| Formula | Symmetry | System | Functional | Remark | Result |
|---|---|---|---|---|---|
| cubic GaSb | F-43m | H interstitial at the (111) intrinsic stacking fault, charge +1 | PBEsol on r2SCAN geometries | not checked against measurements | segregation energy (on the lowest site in the fault, negative if bound, from the side of the polar fault on which the guest's energy is lower) -0.042 eV |
| orthorhombic AsCV3 | Cmcm | r2SCAN structure, axes a < c < b | HSE06 + Boltzmann transport with a constant mean free path | the same calculation in r2SCAN missed its lab check | ordinary weak-field Hall coefficient at 295 K (negative if electron-like) (field along a) -2.17 ×10⁻¹⁰ m³/C; ordinary weak-field Hall coefficient at 295 K (negative if electron-like) (field along b) -0.847 ×10⁻¹⁰ m³/C; ordinary weak-field Hall coefficient at 295 K (negative if electron-like) (field along c) -2.27 ×10⁻¹⁰ m³/C; ordinary weak-field Hall coefficient at 295 K (negative if electron-like) (averaged over directions) -1.76 ×10⁻¹⁰ m³/C |
| alpha-cristobalite SiO2 (101) surface carrying 4.9 × 10¹⁴ single silanols/cm² | - | band of the skeletal bend at CH bonded to two C and Hf (the lower in wavenumber of 2 such; 2 modes per cell) at the reacting site after the step O-H* + HfCp(NMe2)3 → O-Hf(C5H5)(NMe2)2* + HNMe2, 1.6 nm² cell | r2SCAN+rVV10 | the product may have lower forms | share of the named motion in the band 79 % |
| bare Ru(0001) versus amorphous SiO2 with 4.1 OH per nm² | - | initial uptake of (benzene)(1,3-cyclohexadiene)ruthenium after the inhibitor (dimethylamino)trimethylsilane (100 Pa; a layer with a one-molecule gap in each cell wherever it stays), precursor at 10 Pa | transition-state theory on optB88-vdW//r2SCAN+rVV10 (no better than guessing on published processes) | r2SCAN+rVV10 missed its lab check on sticking probabilities; first steps on ideal surfaces, not a film's selectivity; one patch of a glass that a learned potential made; the limits are for a further step that takes 1 s or no time; the slab has a lower form; this approach missed its lab check on selectivity; uptake on Ru(0001) may be too high; uptake on SiO2 is rough | lower limit of log10 of the uptake rate on Ru(0001) over that on SiO2 (150 °C) 11.0; lower limit of log10 of the uptake rate on Ru(0001) over that on SiO2 (250 °C) 9.9; upper limit of log10 of the uptake rate on Ru(0001) over that on SiO2 (150 °C) 17.2; upper limit of log10 of the uptake rate on Ru(0001) over that on SiO2 (250 °C) 17.6 |
| pseudomorphic Ni/Pt(110) | - | - | RPBE | the same calculation in r2SCAN+rVV10 missed its lab check on wetting; two layers have merged into one denser, buckled layer | energy per atom to add monolayer 3 from the unstrained bulk metal -0.08 eV |
| tetragonal Al2Cu | I4/mcm | B diffusing interstitially | r2SCAN+rVV10 on rescaled r2SCAN geometries | not checked against measurements | migration barrier for diffusion in three dimensions (without zero-point energy) 1.78 eV; migration barrier for diffusion in three dimensions (with zero-point energy from r2SCAN) 1.76 eV |
| clean copper (111) versus OH-terminated amorphous SiO2 (4.1 OH/nm²) | - | initial uptake of (cyclopentadienyl)tris(dimethylamido)hafnium after the inhibitor trimethoxy(phenyl)silane (100 Pa; a layer with a one-molecule gap in each cell wherever it stays), precursor at 10 Pa | transition-state theory on rev-vdW-DF2//r2SCAN+rVV10 (no better than guessing on published processes) | this method missed its lab check on sticking probabilities; first steps on ideal surfaces, not a film's selectivity; one patch of a glass that a learned potential made; the slab has a lower form; this approach missed its lab check on selectivity; uptake on Cu(111) may be too high | log10 of the uptake rate on Cu(111) over that on SiO2 (150 °C) -1.6; log10 of the uptake rate on Cu(111) over that on SiO2 (250 °C) -2.5; log10 of the uptake rate on Cu(111) over that on SiO2 (350 °C) -3.1 |
| monoclinic (P21/c) Hf0.5Zr0.5O2 with La on 3.12% of the cation sites, Ga on 3.12% of the cation sites and compensating vacancies on 1.56% of the O sites | - | stress-free, one quasi-random Hf15Zr15LaGaO63 cell | r2SCAN | not checked against measurements | calculated band gap (counting any defect levels) 4.01 eV |
| Pt(MeCp)Me3 adsorbed on Si(111), with one H on each top Si atom | - | coverage 0.87 per nm², intact | HSE06-D3//r2SCAN+rVV10 | not checked against measurements | adsorption energy (negative if bound) -0.59 eV |
| single-atom Pd on a suspended graphene sheet with a 4N-substituted divacancy rim | - | - | rev-vdW-DF2 on r2SCAN+rVV10 geometries | the same calculation in r2SCAN+rVV10 missed its lab check | binding energy (at its deepest site, against the free atom, positive if bound) 5.92 eV; energy relative to an adatom on the pristine sheet (at its deepest site) -4.62 eV |
| 4H-CSi | - | B substituting for Si (B_Si), 4H polytype, hexagonal (h) Si site, charge -1, no free-carrier scattering, 1e20 defects/cm³ | PBEsol (partly with r2SCAN force constants) + T-matrix and Boltzmann transport | the same calculation in r2SCAN missed its lab check on dopants that give free carriers; the defect's scattering is probably a little low | lattice thermal conductivity at 300 K (perpendicular to c) 377 W/(m K); lattice thermal conductivity at 300 K (along c) 317 W/(m K) |
| a 3-atom Ag cluster on monolayer WS2 | - | lowest form found, unreacted with the surface | PBEsol | the same calculation in r2SCAN+rVV10 missed its lab check | binding energy per atom against isolated adatoms (positive if bound) 0.80 eV; energy to detach one atom as an isolated adatom 1.15 eV; energy per atom relative to the bulk metal 1.62 eV; binding energy per atom against free atoms (positive if bound) 1.47 eV |
| Sb in place of one N atom in the top plane of the TiN(100) surface | - | Sb relaxes off the site | RPBE on rescaled rev-vdW-DF2 geometries | the same calculation in rev-vdW-DF2 missed its lab check on pure metals | substitution energy (Sb taken from gaseous SbH3 minus 3/2 H2, N returned to gaseous NH3 minus 3/2 H2) -0.87 eV |
| cubic Ni3Si | Pm-3m | Ni monovacancy (V_Ni) | PBEsol + transition-state theory with r2SCAN vibrations | the same calculation in r2SCAN missed its lab check on diffusion in compounds | log10 of the defect's own diffusion coefficient in cm²/s at 300 °C -11.4 |
| loss of one H atom from adsorbed CH3CH2CH2CH2 to the Rh(211) surface, leaving CH3CH2CH2CH* and H* | - | - | harmonic transition-state theory on RPBE//rev-vdW-DF2 | - | log10 of the forward rate constant in s⁻¹ (200 °C) 10.6; log10 of the forward rate constant in s⁻¹ (300 °C) 11.0; log10 of the forward rate constant in s⁻¹ (400 °C) 11.4; log10 of the backward rate constant in s⁻¹ (300 °C, per site at unit coverages) 8.5 |
| AlN | - | Ta at an interstitial site (Ta_i), charge +5, no free-carrier scattering, 1e20 defects/cm³, averaged over directions | HSE06 (partly with r2SCAN force constants) + T-matrix and Boltzmann transport | the same calculation in r2SCAN missed its lab check on dopants that give free carriers; the defect's scattering is probably a little low | reduction of the lattice thermal conductivity at 300 K 79 %; added thermal resistivity at 300 K 11 m K/kW |
| β-Si3N4(0001) with 6.0 OH and 6.0 NH per nm², carrying the product of O-H* + MoO2Br2 → O-MoO2Br* + HBr | - | reaction MoO2Br* + H2 → MoHO2* + HBr, 1.50 nm² cell, gas at 10 Pa | transition-state theory on ωB97M-V//r2SCAN+rVV10 | not checked against measurements; the reference surface relaxed to a lower form; the slab has a lower form | Arrhenius activation energy of the reaction from the adsorbed state (250 °C) 1.44 eV; log10 of the rate constant of the reaction from the adsorbed state in s⁻¹ (250 °C) -3.7; log10 of the reverse rate constant in s⁻¹ (250 °C) 7.3; Arrhenius activation energy of desorption of the gaseous product (250 °C) 0.25 eV; log10 of the rate constant of desorption of the gaseous product in s⁻¹ (250 °C) 12.2; log10 of the reaction probability per collision (250 °C) -16.8 |
| hydroxylated α-Al2O3(0001) with 15.3 bridging OH/nm² | - | reaction O-H* + O-Hf(NEtMe)3* → (O)2Hf(NEtMe)2* + HNEtMe (later ligand exchange; following O-H* + Hf(NEtMe)4 → O-Hf(NEtMe)3* + HNEtMe; the grafted Hf is bonded to one O and two OH of the surface), 1.37 nm² cell | r2SCAN+rVV10 | - | Bader charge of the reacting Hf atom at the transition state 2.59 e; Bader charge of the reacting N atom at the transition state -1.22 e |
| a-HfO2 (6.7 OH/nm²) | - | reaction [C4H9S]* + Ru(tmm)(CO)3 → [C4H9S]Ru(tmm)(CO)2* + CO (Ru(tmm)(CO)3 = tricarbonyl(trimethylenemethane)ruthenium) at a full inhibitor layer of butanethiol (bound by BuSH + OH* → C4H9S* + H2O; 3.3 per nm²), 1.19 nm² cell, gas at 10 Pa | transition-state theory on r2SCAN+rVV10 | not checked against measurements; an unconfirmed saddle; one patch of a glass that a learned potential made; with estimated vibrations | log10 of the net rate per site in s⁻¹, ignoring competing reactions (150 °C) -12.5; log10 of the net rate per site in s⁻¹, ignoring competing reactions (250 °C) -10.1; log10 of the net rate per site in s⁻¹, ignoring competing reactions (350 °C) -8.5 |
| Ruddlesden-Popper-type Sr2TiO4 | - | (001) film at -2% biaxial strain, space group I4/mmm, the ideal Ruddlesden-Popper cell's axes a ≤ b, single domain at 0 K and fixed strain | LDA | the same calculation in r2SCAN+rVV10 missed its lab check | mean static permittivity 35.3; static permittivity normal to the film 21.6; static permittivity along a 42.2; static permittivity along b 42.2; static permittivity along c 21.6 |
| a-In–Ga–Zn–O with cation ratio In:Ga:Zn = 5:1:3 | - | O atom (bonded to 3 In at 2.03 to 2.17 Å), defect-free, quenched sample 4 | r2SCAN with semicore states | such values missed their lab check; a learned potential made the glass | quadrupole coupling C_Q of ¹⁷O 4.63 MHz |
| bare RuAl(110) | - | W atom (bonded to 5 Cl, and to Al of the surface) of intact adsorbed WCl5, coverage 1.00 per nm² | RPBE ΔSCF on r2SCAN+rVV10 geometries | its lab check passed, but had no case like this; its calibration, in a metal, may not carry over; at best metastable, as a reacted form is lower; about the mean of a spin-split line; less sure for a transition metal in a compound | core-level W 4f7/2 binding energy (from the Fermi level, calibrated to one measured line) 32.13 eV |
| acid hydrolysis of the Si–N bond in the silicon nitride cluster model Si(NH2)3-NH2 by H3O⁺ in aqueous solution | - | 3 further explicit waters, etchant at 1 mol/L, associative path | DLPNO-CCSD(T)/CBS//B3LYP-D4 plus ωB97M-V/SMD solvation | this method missed its lab check; the change with temperature is unreliable; ωB97M-V's Si-N barriers are far below those from measured etch rates | log10 of the Eyring rate per bond in s⁻¹ (80 °C, 1 mol/L of etchant) 6.6; log10 of the Eyring rate per bond in s⁻¹ (160 °C, 1 mol/L of etchant) 8.0 |
| aqueous-phase Si–O bond scission in the SiO2 cluster model Si(OSiH3)3-OH by HF in the presence of HCl | - | 3 further explicit waters, etchant at 1 mol/L, its parts already together, associative path | LC-ωPBE-D3(BJ)/SMD//B3LYP-D4 | this method missed its lab check | Gibbs energy of the reactant complex relative to the separated reactants (25 °C) 25.5 kJ/mol; Gibbs energy of the first transition state relative to the separated reactants (Si-F forms and H transfer, 25 °C) 69.2 kJ/mol; Gibbs energy of the first intermediate relative to the separated reactants (adduct, 25 °C) 48.5 kJ/mol; Gibbs energy of the second intermediate relative to the separated reactants (adduct, 25 °C) 47.5 kJ/mol; Gibbs energy of the third intermediate relative to the separated reactants (adduct, 25 °C) 43.5 kJ/mol; Gibbs energy of the fourth intermediate relative to the separated reactants (adduct, 25 °C) 42.0 kJ/mol |